| formula | system | theory | remark | binding energy per atom against free atoms (positive if bound) [eV] |
|---|---|---|---|---|
| Nb2 cluster on defective freestanding 1L-MoS2, with 1 of every 16 top-face S atoms missing | minimum-energy configuration found, non-reacted with the surface | HSE06+D3(BJ)//r²SCAN+rVV10 | the same calculation in r2SCAN+rVV10 missed its lab check; rests on an intact structure that is metastable against reacting with the surface; the flat form isn't level | 5.38 |